Simulation summary

According to DFT-r2SCAN, Ru₂B₃ in P6₃/mmc (-1% isotropic strain within the (101̄0) plane) has a density of electronic states g(E) within roughly 0.2 eV on either side of the Fermi level of 0.187 states/eV per atom, a ΔE vs. the undeformed cell of 4.012 meV per atom and a mean in-plane stress σ_∥ (positive = tensile) of -6.976 GPa.
According to SCAN, CdVO3 in P4mm has a density of electronic states g(E) within roughly 0.2 eV on either side of the Fermi level of 0.215 states/eV per atom and a maximum local spin moment of 0.815 μ_B.
According to DFT-PBEsol, TaWCrC in P-3m1 (+1.2% uniaxial strain along [0001]) has a density of electronic states g(E) within roughly 0.2 eV on either side of the Fermi level of 0.830 states/eV per atom.
At the DFT (LDA) level, AgCu₂Sn in Pm (+1.6% strain along [010], no Poisson relaxation) shows a density of electronic states g(E) within roughly 0.2 eV on either side of the Fermi level of 0.240 states/eV per atom, a ΔE vs. the undeformed cell of 2.010 meV per atom and a uniaxial normal stress (compression negative) of 2.810 GPa.
At the DFT-PBEsol level, Fe₅Co₂MnNi₂ in P4/mmm (-1% uniaxial deformation along [100]) shows a density of electronic states g(E) within roughly 0.2 eV on either side of the Fermi level of 1.236 states/eV per atom, a spin polarization near E_F of -43.12 %, a maximum local spin moment of 2.679 μ_B, a ΔE vs. the undeformed cell of 0.119 meV per atom and a uniaxial normal stress (compression negative) of -0.224 GPa.
At the DFT-r2SCAN level, W₂C (ditungsten carbide) in P3̄1m (+2.4% isotropic strain within the (101̄0) plane) shows a density of electronic states g(E) within roughly 0.2 eV on either side of the Fermi level of 0.579 states/eV per atom, a ΔE vs. the undeformed cell of 26.79 meV per atom and a mean in-plane stress σ_∥ (positive = tensile) of 13.82 GPa.
At the DFT-PBEsol level, tetragonal rutile vanadium dioxide shows a density of electronic states g(E) within roughly 0.2 eV on either side of the Fermi level of 0.515 states/eV per atom, a spin polarization near E_F of 92.45 % and a maximum local spin moment of 1.015 μ_B.
At the DFT-PBE level, RuO2 in P42/mnm (+0.5% uniaxial strain along [001]) shows a density of electronic states g(E) within roughly 0.2 eV on either side of the Fermi level of 0.543 states/eV per atom.
According to DFT-PBEsol, a two-dimensional crystal of YCI (+2.25% uniaxial strain along the shortest lattice vector) has a density of electronic states g(E) within roughly 0.2 eV on either side of the Fermi level of 0.264 states/eV per atom, a ΔE vs. the undeformed cell of 3.026 meV per atom and a uniaxial stress as force per unit width (positive for tension) of 2.173 N/m.
According to DFT (LDA), TiVCSn in P3m1 (with the lattice vectors of GeVCSn) has a density of electronic states g(E) within roughly 0.2 eV on either side of the Fermi level of 1.202 states/eV per atom, an average band velocity magnitude at E_F of 1.286 10⁵ m/s, a spin polarization near E_F of -6.12 % and a maximum local spin moment of 1.270 μ_B.
Measurements on unstrained SrRuO3 (perovskite, Pnma) find an ordered moment of 1.4 μB (for Ru, neutron diffraction). According to DFT-r2SCAN, SrRuO3 in I4/mcm (+3% uniaxial strain along [110]) has a density of electronic states g(E) within roughly 0.2 eV on either side of the Fermi level of 0.290 states/eV per atom, a spin polarization near E_F of -81.18 % and a maximum local spin moment of 1.478 μ_B.
At the PW91 level, EuCdZnP₂ in P3m1 (remark: doubtful) shows a density of electronic states g(E) within roughly 0.2 eV on either side of the Fermi level of 0.264 states/eV per atom and a spin polarization near E_F of 87.96 %.
At the revPBE level, Au₂CuInSn in P3m1 (under biaxial strain of -4.5% in the (112̄0) plane, other dimensions fixed) shows a density of electronic states g(E) within roughly 0.2 eV on either side of the Fermi level of 0.268 states/eV per atom.
According to DFT-r2SCAN, CuSn in R3̄m has a density of electronic states g(E) within roughly 0.2 eV on either side of the Fermi level of 0.346 states/eV per atom and an average band velocity magnitude at E_F of 12.56 10⁵ m/s.
At the SCAN level, TiSnS₂Se₂ in C2/m (+2% uniaxial deformation along [010]) shows a density of electronic states g(E) within roughly 0.2 eV on either side of the Fermi level of 0.213 states/eV per atom.
According to DFT-PBEsol, Co₂NiAl in I4/mmm (under +0.75% shear between [100] and [001]) has a density of electronic states g(E) within roughly 0.2 eV on either side of the Fermi level of 1.162 states/eV per atom, an average band velocity magnitude at E_F of 2.284 10⁵ m/s, a spin polarization near E_F of -63.84 %, a maximum local spin moment of 1.175 μ_B, a ΔE vs. the undeformed cell of 0.265 meV per atom and a shear stress τ of 1.030 GPa.